Q: What does r2SCAN with a full core hole give for an O atom (neighbours Ga at 1.81 Å (which has 4 O), Zn at 1.92 Å (4 O), In at 2.17 Å (4 O); 3.32 Å from the defect) at an O vacancy (charge 0; the missing O was bonded to 2 In and 1 Ga; nearest metals In at 1.5 Å, Ga at 1.7 Å, In at 2.5 Å, Zn at 3.2 Å and In at 3.5 Å) in InGaZnO4 in a low-density amorphous state at 5.53 g/cm³ (broadening width 1 eV, energies corrected to reproduce the experimental peak in ZnO) (remark: not checked against measurements; a learned potential made the glass)?
A: The O K-edge XANES peak height (absolute cross section, peak 1 of 3) is 1.07 Mb, the O K-edge XAS peak cross-section (peak 2 of 3) is 0.59 Mb and the photoabsorption cross-section σ at the 3rd of 3 O K-edge peaks is 0.53 Mb.